Computed values

* GaP, doped with 10^18.3 cm⁻³ Mg, grown at 900 °C with anion share 0.6: HSE (33% exact exchange) defect energies in mass action log₁₀ of the hole density in cm⁻³ 18.19
* AlOCl in Pmmn, (001) surface: r2SCAN+rVV10 depth of the valence band maximum below the vacuum level in semilocal DFT 8.24 eV, CBM depth below vacuum (semi-local functional) 1.76 eV
* PtTl in P6/mmm, hexagonal: r2SCAN volume per atom 22 Å3/atom
* Ag<sub>3</sub>S<sub>4</sub>V in I-42m, tetragonal: r2SCAN volume per atom 22 Å3/atom
* Ni<sub>2</sub>SbSnTi<sub>2</sub>(01-12) slab in R3m, rhombohedral, non-spin-polarized: r2SCAN+rVV10 surface formation energy 1.8 J/m²
* Th8S7 in Fm-3m, (100) surface: PBE surface formation energy 0.9 J/m²
* Si: silicon with 4 Si added, in charge state +2, structure 4d1df1: r2SCAN energy relative to the initial configuration -0.65 eV
* Cs2LiYF6:Cr³⁺ at 8 GPa: VASP and PySCF (embedded CASSCF) ²E doublet excited-state energy 2.439 eV, energy difference between the ⁴T_2 absorption and emission maxima 0.356 eV, emitted photon energy 1.477 eV
* NNaSn in P6<sub>3</sub>mc, hexagonal: HSE06+D3 formation energy from the elements -0.2 eV per atom
* 3C-SiC in F-43m, (331) surface: r2SCAN+rVV10 (remark: may be polar) surface formation energy 4.0 J/m²; vs measured: SiC (phase not stated): mean surface energy 2.8 J/m² (ceramic)
* beta-MoB in Cmcm: r2SCAN D<sub>calc</sub> 8.61 g/cm³, formation energy ΔE<sub>cp</sub> relative to the most competing phases 12 meV/atom, cohesive energy E<sub>c</sub> 6.42 eV per atom, D(E<sub>F</sub>) 0.43 per eV per atom; vs measured: density 8.4 g/cm³ (β)
* MgNiO<sub>3</sub> in R-3, rhombohedral: r2SCAN+U volume per atom 9 Å3/atom
* RhSi<sub>3</sub>Tb in I4mm, tetragonal: r2SCAN volume per atom 17 Å3/atom
* calcium hexafluoroplatinate(IV) in R-3, rhombohedral: r2SCAN+rVV10 D<sub>calc</sub> 5.21 g/cm³, formation energy ΔE<sub>cp</sub> relative to the most competing phases -84 meV/atom, cohesive energy E<sub>c</sub> 4.31 eV per atom; vs measured: density 4.86 g/cm³ (LiSbF6 type, powder)
* BiSbTe<sub>3</sub> in R3m, rhombohedral: r2SCAN+rVV10 D<sub>calc</sub> 6.98 g/cm³, formation energy ΔE<sub>cp</sub> relative to the most competing phases 2 meV/atom, cohesive energy E<sub>c</sub> 2.77 eV per atom
* gallium antimonate in P-42<sub>1</sub>m, tetragonal: r2SCAN+rVV10 formation energy from the elements -1.9 eV per atom